Calculated properties

crystal, theory, energy from the start [eV]
"Si: the Si(001) surface with 1 Sb, 1 Si and 3 H added, structure 36d387", PBEsol, 0.25